niobium diarsenide in C2/m, no. 12, substitutional nickel impurity at the arsenic site (NiAs) (8-fold site), 1-in-24 replacement
functional: r2SCAN meta-GGA
lattice constant a: 9.343 Å
lattice constant b: 3.423 Å
lattice constant c: 7.815 Å
mean distance from the doped site to its 8 nearest neighbours: 2.781 Å
change in volume per atom: -0.494 %